Formula  Symmetry  Theory  Valence spin splitting [meV]  Valence spin splitting coefficient α [eV Å]  Conduction spin splitting [meV]  Conduction spin splitting coefficient α [eV Å]
K2O2  Immm  r2SCAN + SOC  0.00  0.00  0.00  0.00